Simulation summary

With r2SCAN meta-GGA, we obtain for neutral hydrogen at an interstitial site in Cr2 Mn1 Se4 (space group No. 2) (28-atom cell, μi = μi(pure element)) (remark: doubtful: it includes the strain energy of another functional's geometry) a ΔEf of 1.9 eV.
Calculations on F6 Pd1 Sn1 (space group No. 166) with r2SCAN meta-GGA yield a volume per atom of 13 Å³/atom.
With MACE-MPA-0 (machine-learned potential), we obtain for MgCd2SSe2 (space group Cmc21) (remark: without LO-TO splitting) an ω_max(Γ) of 312 1/cm.
Calculations on neutral rhodium on the scandium site in Ni1 Rh1 Sc1 Zn1 (space group No. 216) (32-atom supercell) with DFT-LDA yield a DOS near EF (about ±0.4 eV) of 0.540 states/eV per atom.